Calculated properties

[r²SCAN] B3C3Sc2 [P63/mcm]: magnetization M = 0.00 μB/atom